{"formula": "otherwise H-covered Ge(110)", "case": "band of the Ge-H stretch of GeH bonded to three Ge (3 modes per cell) at the reacting site after the step H2S(g) → SH* + H* (at two bonded surface atoms (bare Ge and bare Ge)), 1.4 nm² cell", "xc": "r2SCAN+rVV10", "remark": "not checked against measurements; this method's intensities are noisy on Si and Ge, and weak ones by twofold or more; the product may have lower forms", "infrared intensity (per cell, field normal to the surface) [km/mol]": 39}
{"formula": "(0001) face of beta-Si3N4 carrying 6.0 NH2 sites and 6.0 NH sites per nm²", "case": "band of the C-C stretch of CH3 bonded to C (mixed with the wag of CH2 bonded to C and Si; one mode per cell) at the reacting site after the step N-H* + Si(nPr)Cl3 → N-Si(nPr)Cl2* + HCl, in-plane cell area of 1.5 nm²", "xc": "r2SCAN+rVV10", "remark": "not checked against measurements; the product may have lower forms", "infrared intensity (per cell, field normal to the surface) [km/mol]": 0.0}
{"formula": "GaN(0001) slab with its topmost Ga atoms present as 75% Ga–OH and 25% Ga–H2O", "case": "band of the O-H stretch of hydrogen-bonded OH2 bonded to Ga (the highest in wavenumber of 5 such; one mode per cell), in-plane cell area of 1.0 nm²", "xc": "PBEsol", "remark": "not checked against measurements; the slab has an unscreened polarization field", "infrared intensity (per cell, field normal to the surface) [km/mol]": 1.1}
{"formula": "otherwise H-saturated Si(110) surface", "case": "band of the Si-Cl stretch of Cl bonded to Si (mixed with the motion of the slab's own bonds; one mode per cell) at the reacting site before the step Cl* + H* → HCl(g) (at two bonded surface atoms (Si-Cl and Si-H)), in-plane cell area of 1.3 nm²", "xc": "PBEsol", "remark": "not checked against measurements", "infrared intensity (per cell, field normal to the surface) [km/mol]": 13}
{"formula": "a-SiO2 surface at a coverage of 4.1 OH/nm²", "case": "band of the bend of OH bonded to Si (2 modes per cell) at the reacting site after the step O-H* + Si(nPr)(OMe)3 → O-Si(nPr)(OMe)2* + MeOH, in-plane cell area of 1.5 nm²", "xc": "r2SCAN+rVV10", "remark": "not checked against measurements; one small patch, and a learned potential made the glass; the product may have lower forms", "infrared intensity (per cell, field normal to the surface) [km/mol]": 37}
{"formula": "Ru(0001) with no preadsorbed species", "case": "band of the symmetric Ru-N stretch of NH2 bonded to two Ru (mixed with the skeletal bend at Ru bonded to N and 9 Ru; one mode per cell) at the reacting site after the step NH3 → NH2* + H* (NH3 dissociates at a bond to H), in-plane cell area of 1.0 nm²", "xc": "rev-vdW-DF2", "remark": "not checked against measurements; the product may have lower forms", "infrared intensity (per cell, field normal to the surface) [km/mol]": 0.4}
{"formula": "hydroxylated α-Al2O3(0001), with 15.3 bridging OH per nm²", "case": "band of the O-H stretch of OH bonded to two Al (one mode per cell) at the reacting site after the step O-H* + O-MoF5* → (O)2MoF4* + HF (earlier: MoF6 binds at O-H and loses F as HF), 1.4 nm² cell", "xc": "r2SCAN+rVV10", "remark": "not checked against measurements; the product may have lower forms", "infrared intensity (per cell, field normal to the surface) [km/mol]": 17}
{"formula": "hydroxylated monoclinic HfO2(-111) with terminal and bridging OH densities of 2.3 and 2.3 nm⁻² respectively", "case": "band of the bend of OH bonded to two Hf (the higher in wavenumber of 2 such; one mode per cell) at the reacting site after the step O-H* + SiMe3Cl → O-SiMe3* + HCl, in-plane cell area of 1.3 nm²", "xc": "PBEsol", "remark": "not checked against measurements; the product may have lower forms; rough, from few k-points", "infrared intensity (per cell, summed over both in-plane directions) [km/mol]": 120}
{"formula": "a-InGaZnO4 surface at a coverage of 6.9 OH/nm²", "case": "band of the bend of OH bonded to Ga and In (the 3rd highest in wavenumber of 3 such; 2 modes per cell), in-plane cell area of 1.2 nm²", "xc": "PBEsol", "remark": "not checked against measurements; one small patch, and a learned potential made the glass", "infrared intensity (per cell, field normal to the surface) [km/mol]": 10}
{"formula": "H/Si0.5Ge0.5(100)-(2×1) with two H per dimer (one on each atom)", "case": "band of the bend of SiH bonded to two Ge and Si (2 modes per cell) at the reacting site after the step Si-H* + Hf(NMe2)4 → Si-Hf(NMe2)3* + HNMe2, in-plane cell area of 1.2 nm²", "xc": "rev-vdW-DF2", "remark": "not checked against measurements; one random arrangement of the alloy; the product may have lower forms", "infrared intensity (per cell, field normal to the surface) [km/mol]": 0.0}
{"formula": "TiN(111), with a full layer of O in the places of the next N", "case": "band of the symmetric Ti-O stretch of O bonded to three Ti (mixed with the motion of the slab's own bonds; the 2nd highest in wavenumber of 3 such; 11 modes per cell), 0.9 nm² cell", "xc": "rev-vdW-DF2", "remark": "not checked against measurements; an idealized termination", "infrared intensity (per cell, field normal to the surface) [km/mol]": 0.0}
{"formula": "Mo(110) with no preadsorbed species", "case": "band of the rock of CH3 bonded to C (mixed with the C-C stretch of CH3 bonded to C; the lower in wavenumber of 2 such; one mode per cell) at the reacting site after the step EtSH → SEt* + H* (EtSH dissociates at a bond to H), in-plane cell area of 1.1 nm²", "xc": "PBEsol", "remark": "not checked against measurements; the product may have lower forms", "infrared intensity (per cell, field normal to the surface) [km/mol]": 7.2}
{"formula": "H2S-covered zinc-blende ZnS(110) (one molecule per topmost Zn, degree of dissociation into SH and H equal to 1/3)", "case": "band of the bend of SH bonded to Zn (mixed with the bend of SH bonded to three Zn; one mode per cell), in-plane cell area of 1.2 nm²", "xc": "rev-vdW-DF2", "remark": "not checked against measurements", "infrared intensity (per cell, field normal to the surface) [km/mol]": 2.3}
{"formula": "Cu(111) with no preadsorbed species", "case": "band of the twist of CH2 bonded to C and S (mixed with the rock of CH3 bonded to C; the lower in wavenumber of 2 such; one mode per cell) at the reacting site after the step EtSH → SEt* + H* (EtSH dissociates at a bond to H), in-plane cell area of 0.9 nm²", "xc": "rev-vdW-DF2", "remark": "not checked against measurements; the product may have lower forms", "infrared intensity (per cell, field normal to the surface) [km/mol]": 0.0}